Simulation summary

Y2MoO4(SeO3)2 (P-1); r2SCAN; volume 13.5 Å³/atom
Sr2Pd8P (Amm2); r2SCAN; electrons per atom (filled shells, Pd 4d) 9.4; band centre from the Fermi level (filled shells, Pd 4d) -2.67 eV; electrons per atom (filled shells, P 3p) 3.6; band centre from the Fermi level (filled shells, P 3p) -4.61 eV
Ag9Zn2Ga (P4/mmm); r2SCAN; absorption of a small sphere in water (400 to 700 nm) 28 μm²/μm³; absorption of a small sphere in water (700 to 1350 nm) 1.3 μm²/μm³
Y4Ni3Ga16 (P4/mmm); r2SCAN; states at the Fermi level per eV per atom of its element (Y 4d) 0.32; states at the Fermi level per eV per atom of its element (Ni 3d) 0.41; states at the Fermi level per eV per atom of its element (Ga 4s) 0.079; states at the Fermi level per eV per atom of its element (Ga 4p) 0.17
Sc2CoIn (P4/mmm); r2SCAN; site moments (Sc) -0.16 μB; site moments (Co) 1.58 μB; site moments (In) 0.03 μB
C13H18N2O (P21); r2SCAN+rVV10; mean Bader charge (C) 0.21 e; mean Bader charge (H) 0.06 e; mean Bader charge (O) -1.27 e; mean Bader charge (N) -1.22 e
SrPd2Ag3 (P6/mmm); r2SCAN; formation energy -0.34 eV/atom
NaNiNpS3 (Cmcm); r2SCAN; calculated band gap 0.00 eV
CsInCl2 (C2/m); r2SCAN+rVV10; volume 35.4 Å³/atom
Y2Zn5Ga3 (Ibam); r2SCAN; interband ε2 (3 eV) 17; interband ε2 (5 eV) 8.2
LaMn5Si3 (Cmcm); r2SCAN; volume 16.6 Å³/atom
TiMo3B4 (Amm2); r2SCAN; plasma frequency 5.00 eV; rms Fermi velocity 4.59 ×10⁵ m/s; resistivity times mean free path 9.85 ×10⁻¹⁶ Ω m²; lowest plasma frequency 4.93 eV; highest plasma frequency 5.05 eV; resistivity times mean free path along best axis 9.22 ×10⁻¹⁶ Ω m²
NaLiRuO3 (C2/m); r2SCAN; mean electron effective mass 19.00 m_e
Nb2AuN (Cmcm); r2SCAN; interband ε2 (3 eV) 18; interband ε2 (5 eV) 8.2
HfRu5Ga4 (P4/mmm); r2SCAN; field gradient Vzz (Hf) 4.99 ×10²¹ V/m²; field gradient's asymmetry (Hf) 0.00; quadrupole coupling size (Hf) 407 MHz; highest NQR line (Hf) 87.2 MHz
Sr2Ca3Rh2 (C2/m); r2SCAN (remark: metallic, and in good metals electrons carry most of the heat); bulk over shear modulus 2.00; longitudinal sound speed 3.58 km/s; transverse sound speed 1.96 km/s; mean sound speed 2.19 km/s; Debye temperature 209 K; minimum lattice thermal conductivity 0.43 W/(m K)